BiSeBr (P21/m) by PET-MAD-S 1.6+D3(BJ) (machine-learned potential) → volume per atom 32.2 Å³/atom
Rb₂PbCd₂Se₄ (C2/m), uniaxial strain ∥ [010]: +2% by WC → volume per atom 30.2 Å³/atom
Bi₂Te₂O₇ (C2/m) by BEEF-vdW → volume per atom 18.1 Å³/atom
Ta₅Cu (Cmmm) by PET-OMat-S (machine-learned potential) → volume per atom 17.3 Å³/atom
LiSrCuCl5F (P1) by SevenNet-0 (machine-learned potential) → volume per atom 22.3 Å³/atom
Ge₂Sb₂O (Cmc2₁) by PBEsol → volume per atom 23.6 Å³/atom
MgLaCu₂P₂ (P-3m1) by r²SCAN → volume per atom 17.5 Å³/atom
Ag₄S₃O₃ (P1), biaxially strained by +2% in the (100) plane by r²SCAN → volume per atom 16.8 Å³/atom
TiCoPtGa (I-4m2), pressurized to 2 GPa by HSE06 → volume per atom 13.4 Å³/atom
AgZn₂InO₄ (I-42m) by PBEsol+U → volume per atom 13.0 Å³/atom
FeAgO₄ (I-4) by r²SCAN → volume per atom 14.0 Å³/atom
TaW5 (Cmmm), -2.4% uniaxial strain along [001] by HISS → volume per atom 15.9 Å³/atom
NiCu₂ (P-3m1), uniaxial strain ∥ [11-20]: +0.75% by HSE06 → volume per atom 11.4 Å³/atom
Ti2NbC2Si (P-6m2) by r²SCAN → volume per atom 12.3 Å³/atom
NaCaP (F-43m) by PBEsol → volume per atom 25.2 Å³/atom
SrTiPt₂Ga (I-4m2), biaxially strained by -0.5% in the (001) plane by HSE06 → volume per atom 20.0 Å³/atom